First-principles data

Within r2SCAN, Y2InSe [Cmcm] is found to have a crystal density of 5.92 g/cm^3, a ΔE vs. competing phases of -6 meV per atom, a cohesive energy per atom of 4.63 eV/atom and a density of states at the Fermi level of 0.45 per eV per atom.

Within r2SCAN, Ru2CaC2 [Fddd] is found to have a crystal density of 6.58 g/cm^3, a ΔE vs. competing phases of 4 meV per atom, a cohesive energy per atom of 6.11 eV/atom and a density of states at the Fermi level of 0.16 per eV per atom.

Within r2SCAN+U, Sr2ZnTeO6 [I4/m] is found to have a crystal density of 6.14 g/cm^3.

Ta2B [I4/mcm] was studied in r2SCAN, where its crystal density equals 15.22 g/cm^3, its ΔE vs. competing phases equals 32 meV per atom, its cohesive energy per atom equals 7.91 eV/atom and its density of states at the Fermi level equals 0.44 per eV per atom. As measured, it has a density of 15.2 g/cm³ (tetragonal).

GaMgAgTe3 [Cm] was studied in r2SCAN, where its crystal density equals 5.08 g/cm^3, its ΔE vs. competing phases equals 29 meV per atom and its cohesive energy per atom equals 2.92 eV/atom.

Within r2SCAN, La5Ni2Al3 [Cmcm] is found to have a crystal density of 5.80 g/cm^3, a ΔE vs. competing phases of 3 meV per atom, a cohesive energy per atom of 4.39 eV/atom and a density of states at the Fermi level of 0.84 per eV per atom.

Within r2SCAN, Ni4Mg9Y11 [Cmmm] is found to have a crystal density of 4.04 g/cm^3, a ΔE vs. competing phases of 5 meV per atom, a cohesive energy per atom of 3.51 eV/atom and a density of states at the Fermi level of 0.92 per eV per atom.

Ga2Ti4CN [P-3m1] was studied in r2SCAN, where its crystal density equals 5.59 g/cm^3, its ΔE vs. competing phases equals 1 meV per atom, its cohesive energy per atom equals 5.69 eV/atom and its density of states at the Fermi level equals 0.44 per eV per atom.

Within r2SCAN, PtBiSe [P213] is found to have a crystal density of 11.66 g/cm^3, a ΔE vs. competing phases of -22 meV per atom, a cohesive energy per atom of 3.89 eV/atom and a density of states at the Fermi level of 0.47 per eV per atom.

NiMg14CaO16 [Pmmm] was studied in r2SCAN+U, where its crystal density equals 3.75 g/cm^3 and its ΔE vs. competing phases equals 37 meV per atom.

Rh2Cu3 [R-3m] was studied in r2SCAN+rVV10, where its crystal density equals 10.60 g/cm^3, its ΔE vs. competing phases equals 49 meV per atom, its cohesive energy per atom equals 4.76 eV/atom and its density of states at the Fermi level equals 0.81 per eV per atom.

Ga3Ru4Sc [Pmmm] was studied in r2SCAN, where its crystal density equals 9.66 g/cm^3, its ΔE vs. competing phases equals 25 meV per atom, its cohesive energy per atom equals 5.15 eV/atom and its density of states at the Fermi level equals 0.61 per eV per atom.

Al2Nb5C3 [R-3m] was studied in r2SCAN, where its crystal density equals 6.63 g/cm^3, its ΔE vs. competing phases equals 1 meV per atom, its cohesive energy per atom equals 6.84 eV/atom and its density of states at the Fermi level equals 0.29 per eV per atom.

Within r2SCAN, Ru2FeTa3 [Cmmm] is found to have a crystal density of 14.43 g/cm^3, a ΔE vs. competing phases of 20 meV per atom, a cohesive energy per atom of 7.16 eV/atom and a density of states at the Fermi level of 0.47 per eV per atom.

Pt2LaB [P6222] was studied in r2SCAN, where its crystal density equals 12.62 g/cm^3, its ΔE vs. competing phases equals -14 meV per atom, its cohesive energy per atom equals 6.38 eV/atom and its density of states at the Fermi level equals 0.26 per eV per atom.

MgCd2ZnTe4 [I-42m] was studied in r2SCAN, where its crystal density equals 5.15 g/cm^3, its ΔE vs. competing phases equals 8 meV per atom and its cohesive energy per atom equals 2.48 eV/atom.